PBE+D3(BJ) gives a sheet of Bi2Te3 (R-3m) (2 layers) a mean distance to the nearest neighbour of 3.100 Å, a height between the outermost atoms of 17.67 Å and a mean spacing of the layers of 10.13 Å.
r²SCAN+SOC gives a (11-20) slab of YAl2Si2 (P-3m1) (8.4 Å film) a work function of 4.0 eV.
PBEsol gives Pd at the Pt position (PdPt) in NaPt3B (P6/mmm) (1 in 18) a substitution energy of 0.2 eV.
PET-OMAD-S (machine-learned potential) gives TaNb2N3 (Cm) a volume of 11 Å³/atom.
rev-vdW-DF2 gives Ir2ZnSi2 (P-3m1) (remark: doubtful: it includes the strain energy of another functional's geometry) a formation energy of -0.3 eV/atom.
PBE gives NiIn2 (I4/mcm) a volume of 19 Å³/atom.
WC predicts that a two-dimensional structure of Pb4SSe2Te (Cm) (1 layer) (remark: doubtful: it includes the strain energy of another functional's geometry) has a formation energy of -0.4 eV/atom.
GLLB-SC gives SnGeSi8C10 (C222) an electron effective mass of 0.32 m_e.
r²SCAN+rVV10 gives N at the C position (NC) (next to 6 Ta) in Ta2TiC3 (C2/m) (under -0.75% of biaxial strain in the (11-20) plane ({110} on the underlying cubic axes), 1 in 12) (remark: doubtful: it includes the strain energy of another functional's geometry) a substitution energy of -1.0 eV.
PBEsol gives Mg5ZnS2Se3Te (Pm) a computed band gap of 1.4 eV.
PBE predicts that the (010) surface of TiSi (Cmmm) (8.4 Å film) has a work function of 3.6 eV.
r²SCAN+D4 gives a neutral Al-site vacancy (VAl) (site 3 of 3) in InGa2Al3As2P4 (P1) (36-atom cell) (remark: doubtful: the moment doesn't fit the electron count, so bands are partly filled on this k-mesh) a computed widest gap near the Fermi level of 1.090 eV and a computed gap between filled and empty levels of 0.000 eV.